{"formula": "polar orthorhombic (Pca21) Hf₀.₅Zr₀.₅O₂ with Al on 12.5% of the cation sites and Mo on 6.25% of the cation sites", "case": "relaxed lattice parameters and positions (zero stress), one Hf₁₃Zr₁₃Al₄Mo₂O₆₄ SQS, no configurational averaging", "xc": "r2SCAN+rVV10", "mean BEC of Al [e]": 3.45, "mean BEC of Hf [e]": 5.24, "mean BEC of Zr [e]": 5.32, "mean BEC of Mo [e]": 6.28, "mean BEC of O [e]": -2.56}